DFT results

a free-standing (110) film of 10 cation layers cut from zinc blende (F-43m) GaN, indexed on a 4.5 × 4.5 × 4.5 Å cell, 2×2 cell, with 3 H2O taken up on each face per 57 Å² cell; one-shot HSE06 on r2SCAN+rVV10 orbitals and geometries (remark: not checked against measurements); 0 K formation energy E_form relative to wurtzite bulk (P63mc) and H₂O(g) 24.0 meV per cation; parent-phase energy above bulk wurtzite (P63mc) 17.9 meV per cation
HN(CH3)2 on clean Au(111), coverage 0.86 per nm², intact; rev-vdW-DF2 (remark: the real surface's reconstruction is left out); shortest N_ads–Au_surf bond distance 2.39 Å
SiO₂(101) (α-cristobalite, 4.9 single silanols/nm²), band of the Si-O stretch of OH bonded to Si (mixed with the bend of OH bonded to Si; motion of the slab's own bonds; the lower in wavenumber of 2 such; one mode per cell) at the reacting site before the step O-HfCl3* + Me2NNH2 → O-HfCl2(NHNMe2)* + HCl (earlier: HfCl4 binds at O-H and loses Cl as HCl), 1.6 nm² cell; r2SCAN+rVV10; average bond length for the stretching mode 1.627 Å; Cartesian IFC between the bonded atoms in the bond direction 26.7 eV/Å²; contribution of the assigned motion to the band 48 %
oxygen vacancy with added hydrogen near the interface between SiO₂ and (001) silicon, 0.3 Å into the Si from interface 1; HSE06 (remark: one site in one model; its depth differs with its charge; not checked against measurements); hydrogen binding energy (positive when bound, relative to the free atom) for a charge-conserving reaction at q = 0 1.19 eV